Computed values

PET-MAD-S 1.6 (machine-learned potential) predicts that trigonal InAl2 (P-3m1) (-3% biaxial strain in the (0001) plane) has a volume per atom of 19 Å3/atom.